Simulation summary

Task: estimate the r²SCAN result for migration of the lithium interstitial in α-Al2O3 (path: the lowest for long-range travel within one plane, charge +1) (remark: a rival form or path lies close; not checked against measurements).
Answer: activation energy for migration under hydrostatic strain, volume change -1.5% 2.728 eV, activation energy for migration under hydrostatic strain, volume change +1.5% 2.430 eV, hopping barrier for (001) biaxial strain of -2% 2.828 eV, hopping barrier for (001) biaxial strain of +2% 2.301 eV, diffusion barrier for the most favourable orientation under uniaxial [100] loading, strain -1% 2.596 eV and diffusion barrier for the most favourable orientation under uniaxial [100] loading, strain +1% 2.498 eV